Simulation summary

Within DFT (r2SCAN), Ga3Al2PAs4 (R3m) (-2.4% uniaxial strain along [11-20], other dimensions held) is found to have an E_strain of 6.220 meV per atom and a tension-positive uniaxial stress of -3.804 GPa.
Within AM05, zincblende CdSe (-2.4% uniaxial deformation along [111]) is found to have an E_strain of 2.889 meV per atom and a tension-positive uniaxial stress of -1.375 GPa.
Within PET-OMat-S (machine-learned potential), Pd₂PtMg (P4/mmm) ((001) biaxial strain, ε_∥ = +2%, ε_⊥ = 0) is found to have an E_strain of 10.73 meV per atom and an average in-plane stress (tensile positive) of 5.200 GPa.
Within EAM (force field), AlAgZr₂ (P4/mmm) (+1.5% [110] uniaxial strain, lateral dimensions fixed) is found to have an E_strain of 1.665 meV per atom and a tension-positive uniaxial stress of 1.724 GPa.
FeMnNb₄Ta₄ (Cmmm) (+2.4% [010] uniaxial strain, lateral dimensions fixed) was studied in hybrid DFT (HSE06) (remark: doubtful), where its E_strain equals 8.333 meV per atom.
ZnAlAsSe (R3m) (-0.5% biaxial strain in the (0001) plane) was studied in BEEF-vdW, where its E_strain equals 0.545 meV per atom and its average in-plane stress (tensile positive) equals -0.665 GPa.
Within DFT (LDA), Al₃Ga₂As₅ (Cm) (-2.4% [100] uniaxial strain, lateral dimensions fixed) is found to have an E_strain of 6.054 meV per atom and a tension-positive uniaxial stress of -3.681 GPa.
TiP2O6F2 (P-3m1) (-1.5% biaxial strain in the (0001) plane) was studied in rVV10, where its E_strain equals 4.428 meV per atom and its average in-plane stress (tensile positive) equals -3.664 GPa.
Ge₃Si (R3m) (+2% isotropic strain within the (0001) plane) was studied in DFT (r2SCAN), where its E_strain equals 9.693 meV per atom and its average in-plane stress (tensile positive) equals 3.552 GPa.
HgCdSTe (Pmm2) ((001) biaxial strain, ε_∥ = +1.6%, ε_⊥ = 0) was studied in DFT-PBEsol, where its E_strain equals 4.923 meV per atom and its average in-plane stress (tensile positive) equals 1.620 GPa.
Within DFT-PBEsol, GaIn₄P₂Sb₃ (R3m) ((0001) biaxial strain, ε_∥ = +2%, ε_⊥ = 0) is found to have an E_strain of 8.637 meV per atom and an average in-plane stress (tensile positive) of 2.235 GPa.
AlGa₃N₄ (I-42m) (-3% uniaxial deformation along [001]) was studied in CHGNet 0.3.0 (machine-learned potential), where its E_strain equals 2.802 meV per atom and its tension-positive uniaxial stress equals -2.412 GPa.